rVV10 predicts that BaPd2BiAs (No. 99) (remark: doubtful: it includes the strain energy of another functional's geometry) has a mixing enthalpy with respect to P4/mmm BaPd2As2 and P4/mmm BaPd2Bi2 of -4.864 meV/atom.